{"formula": "potassium sodium oxide K5Na7O6", "sg": "P1", "case": "spin polarization neglected", "xc": "DFT-r2SCAN", "theoretical bandgap [eV]": 2.19}
{"formula": "plutonium vanadium oxide Pu2VO6", "sg": "P4/nmm", "xc": "DFT-r2SCAN", "density [g cm⁻³]": 9.00, "E_coh [eV per atom]": 6.30}
{"formula": "Ca3La2Os intermetallic", "sg": "P4/mmm", "xc": "DFT-r2SCAN", "E_f [eV per atom]": 0.00}
{"formula": "magnesium hafnium oxide Mg2HfO4", "sg": "Fd-3m", "xc": "r²SCAN+U", "density [g cm⁻³]": 6.07, "energy above the lowest-energy combination of other phases [meV atom⁻¹]": 78}
{"formula": "BaCuSb2", "sg": "I4/mmm", "xc": "DFT-PBE", "volume per atom [Å3/atom]": 29.3}
{"formula": "CuZn2GaS4", "sg": "Pmn21", "xc": "DFT-r2SCAN", "net magnetization [Bohr magnetons per atom]": 0.00}
{"formula": "strontium beryllium oxide Sr3Be2O5", "sg": "P2_1/c", "xc": "DFT-r2SCAN", "volume per atom [Å3/atom]": 13.9}
{"formula": "Li2BaSi6O14", "sg": "P2", "xc": "DFT-r2SCAN", "E_f [eV per atom]": -2.93}